Computed values

BeHgF<sub>3</sub> (space group Pm-3m) by DFT-PBEsol -> density 8.395 g/cm^3, mean distance to the closest neighbouring atom 2.030 Å, lattice constant a 3.750 Å, mean Be-site bond distance (CN = 6) 1.875 Å